DFT results

* CrTi2Te6 in C2/m: r²SCAN+rVV10 Cr 3d orbital occupancy per atom 4.9, barycentre of the filled part of the Cr 3d band referenced to the Fermi energy -2.04 eV, Ti 3d orbital occupancy per atom 2.8, barycentre of the filled part of the Ti 3d band referenced to the Fermi energy -2.26 eV, Te 5s orbital occupancy per atom 1.8, barycentre of the filled part of the Te 5s band referenced to the Fermi energy -11.04 eV
* cubic MgIrPtZn intermetallic in No. 216: DFT-r2SCAN nearest-neighbour Ir–Zn distance 2.65 Å, nearest-neighbour Mg–Ir distance 2.65 Å, nearest-neighbour Mg–Pt distance 2.65 Å
* orthorhombic LaMg₅Pd₂ intermetallic in No. 71: DFT-r2SCAN (remark: metallic, and in good metals electrons carry most of the heat) bulk modulus divided by modulus of rigidity 2.74, longitudinal sound velocity 4.38 km/s, transverse acoustic velocity 2.17 km/s, mean sound speed 2.44 km/s, T_Debye 258 K, glass limit of κ_lat 0.62 W/m-K
* rhombohedral Y₃S₂ (yttrium sulfide) in No. 166: DFT-r2SCAN mean atomic volume 24.1 Å³ per atom
* monoclinic C₆H₁₆Cl₂N₂Pd in No. 9: r²SCAN+rVV10 bulk modulus divided by modulus of rigidity 2.08, longitudinal sound velocity 3.43 km/s, transverse acoustic velocity 1.86 km/s, mean sound speed 2.07 km/s, T_Debye 294 K, glass limit of κ_lat 0.90 W/m-K
* tetragonal Sr₂Pd₃SnGe₄ (strontium palladium tin germanide) in No. 115: DFT-r2SCAN L* (CIELAB colour) 78, a* value 3, CIE b* 8, chroma (C*_ab) 8
* cubic CaTiF₆ (calcium hexafluorotitanate) in No. 225: DFT-r2SCAN bulk modulus divided by modulus of rigidity 2.48, longitudinal sound velocity 6.40 km/s, transverse acoustic velocity 3.28 km/s, mean sound speed 3.67 km/s, T_Debye 421 K, glass limit of κ_lat 1.1 W/m-K
* cubic Ni₇Pd intermetallic in No. 225: DFT-r2SCAN formation energy per atom 0.04 eV/atom